DFT results

Crystal & Symmetry & System & Functional & Remark & Result \\
\hline
Hf-Rh-Cu-Al compound HfRhCuAl & F-43m & hafnium-site niobium (NbHf), site fraction 1/8 & r2SCAN & - & density of states within about 0.4 eV of the Fermi level 0.538 states/eV per atom \\
Ti-Co-Ni-Al compound TiCoNi4Al4 & Cm & (010) surface plane, 8.1 Å thick & HSE06 & doubtful: it includes the strain energy of another functional's geometry & surface energy 1.8 J/m² \\